DFT results

[r2SCAN+rVV10] H2 adsorbed on α-cristobalite SiO2(101) with 2.4 OSiMe3 and 2.4 OH per nm², coverage 0.61 per nm², intact (remark: one of several forms of this termination): surface deformation energy = 0.01 eV, adsorbate deformation energy = 0.00 eV, interaction energy of adsorbate and substrate frozen in their adsorbed geometries = -0.11 eV, nonlocal correlation contribution to the adsorption energy (dispersion) = -0.05 eV, zero-point vibrational energy difference upon adsorption = 0.07 eV, highest harmonic vibrational frequency of the adsorbate = 4356 cm-1